First-principles data

* WReSe4 (space group Pmmn), sheet, 3 layers: mTASK work function 3.88 eV
* TiNb4C4 (space group I4/m), B replacing C, 1 in every 16 substituted: r2SCAN substitution energy 0.30 eV